Q: What does PBEsol give for AgHTe (#11)?
A: The average Ag-site bond length (10 nearest neighbors) is 2.953 Å.

Task: estimate the r2SCAN result for AgHBrI (#6).
Answer: average Ag-site bond length (10 nearest neighbors) 3.464 Å